Calculated properties

compound; symmetry; functional; intensity reflection coefficient at 450 nm [%]; intensity reflection coefficient at 550 nm [%]; intensity reflection coefficient at 633 nm [%]; intensity reflection coefficient at 650 nm [%]
Mg₁₄ZrBi; P6̄m2, #187; DFT (r2SCAN); 76; 74; 73; 73
Ca₄Au₂Ge; R3̄m, #166; DFT (r2SCAN); 58; 67; 61; 61
Zr₅NiPb₃; P6₃/mcm, #193; DFT (r2SCAN); 47; 49; 47; 47
Nb₂RuIr; P4/mmm, #123; DFT (r2SCAN); 62; 61; 58; 57
LaMg₂Ru; Cmcm, #63; DFT (r2SCAN); 52; 58; 59; 59
PdPtAuAl; P4mm; DFT (r2SCAN); 48; 60; 67; 67
Au(SeH)Se; C2/m, #12; r²SCAN+rVV10; 37; 42; 45; 45
AgTi4S8; C2/m; DFT (r2SCAN); 26; 38; 33; 34
Y3Ga8; C2/m; DFT (r2SCAN); 55; 55; 55; 55
CaLaY₂Te₄; P2/m, #10; r²SCAN+rVV10; 16; 10; 21; 25
Zr₁₀Ga₃Sb₃; P6̄2m, #189; DFT (r2SCAN); 48; 52; 53; 52
Pd₇Ga; Fm3̄m, #225; DFT (r2SCAN); 58; 66; 70; 71